DFT results

At the r²SCAN level, PdPt6Zn (P4/mmm, No. 123) shows a G-modulus of 70.8 GPa, a Young's modulus (Y) of 194 GPa, a Poisson's coefficient ν of 0.37, a ρ of 18.6 g/cm3, a bulk modulus of 243 GPa and a universal anisotropy of 0.49. According to r²SCAN, Y2AlGe (Amm2) has an occupation n_4p per Ge atom of 3.2 and a mean energy of the filled germanium 4p states measured from the Fermi level of -2.56 eV.